| Compound | Symmetry | System | Method | Remark | Result |
|---|---|---|---|---|---|
| TiAl3 | I4/mmm | I migration by the interstitial mechanism, at rest I takes a site of Al and pushes that atom out | r2SCAN | not checked against measurements; the lowest interstitial has a host atom off its site, which may take a high barrier to reach; a lower, broken-up form of the interstitial isn't counted; the small cell strains the saddle, raising its energy; a lower path may have been missed; reaching this path from the most stable site may cost more | migration energy E_m within the (001) plane excluding ZPE 2.32 eV; (001) in-plane migration barrier with zero-point correction 2.32 eV |
| MoSi2 | I4/mmm, No. 139 | fluorine hopping between interstitial positions | r2SCAN+rVV10 on rescaled r2SCAN geometries | not checked against measurements | migration energy E_m within the (001) plane excluding ZPE 0.54 eV; ZPE-corrected (001) in-plane migration barrier (ZPE from r2SCAN) 0.51 eV |